At the r2SCAN level, MnNi12Sb3 (space group P4/mmm) shows a density ρ of 9.53 g/cm3, an E_hull (compound itself excluded from the hull) of 28 meV/atom, an E_coh of 4.29 eV per atom and a density of states at the Fermi energy of 0.60 per eV per atom.
At the r2SCAN+rVV10 level, Hf2GaSb3 (space group P-4m2) shows an atomic volume of 21.8 Å³/atom.
At the DD-RSH-CAM with spin-orbit coupling level, orthorhombic Cu2MoO4 (space group Fddd, No. 70) shows a theoretical DD-RSH-CAM minimum direct gap minus fundamental gap of 0.03 eV.
At the r2SCAN level, monoclinic Nd2GeO5 (space group P2_1/c, No. 14) (remark: 4f levels left out) shows a theoretical band gap Eg of 4.64 eV.
According to HSE06, scheelite-type zirconium silicate has an enthalpy of formation of -3.21 eV per atom. Experiment gives ZrSiO4 (phase not stated) a formation enthalpy of -2034.7 kJ/mol (298 K).
At the r2SCAN+rVV10 level, orthorhombic gadolinium scandate(0 2 1) shows a surface energy σ of 1.86 J m-2.
At the r2SCAN level, monoclinic In3AlN4(0 1 0) (space group Cm, No. 8) shows a surface energy σ of 1.54 J m-2.
At the r2SCAN (on a learned potential's structures, which DFT didn't relax again where its forces were small, with any size correction from that potential's own relaxations) level, Tb3GaO6 (space group Cmc21) shows a copper interstitial migration energy along the most favorable pathway of 0.666 eV.
At the r2SCAN level, triclinic Y7Zr8TiN16 (space group P-1, No. 2) (no spin) shows an atomic volume of 12.9 Å³/atom.
According to r2SCAN, trigonal RaSrNb4N8 (space group P-31m, No. 162) has a modulus of rigidity (G) of 41 GPa and a Young's modulus of 107 GPa.
According to r2SCAN+rVV10, tetragonal In2GeTe (space group I-42d, No. 122) has an atomic volume of 32.2 Å³/atom.
At the RPBE level, fct iron platinum(1 0 1) shows a sulfur adsorption energy calculated with the RPBE functional of -1.44 eV.